{"compound": "Al4NPAs2", "space_group": "Pmm2, orthorhombic", "method": "GFN1-xTB (tight binding)", "volume [Å³ per atom]": 19}
{"compound": "Sr4Pb4S4TeSe3", "space_group": "R3m, rhombohedral", "method": "DFT-HSE06", "volume [Å³ per atom]": 29}